First-principles data

Compound, Symmetry, Case, Method, Result
In2Au2Sn, P21/m, "(010) surface, 7.1 Å film", PBEsol, N(E) within ~0.2 eV of EF 0.532 states/eV per atom
cubic K2UBr6 (potassium uranium bromide), "Fm-3m, cubic", -, HSE06, maximum spin magnetic moment on a single atom 1.944 μ_B
Cs2KCuF6 double perovskite, -, "sulfur substituting for fluorine (S_F), substituted fraction x = 1/24", HSE06, calculated electronic gap between occupied and empty levels 1.540 eV; total spin moment ms of the cell 9 μ_B; maximum spin magnetic moment on a single atom 1.211 μ_B
LuAlHF5, I4mm, -, PBEsol, orientationally averaged effective hole mass (harmonic average) 6.005 mₑ; highest Γ-point phonon frequency of the simulation cell 1820 cm^-1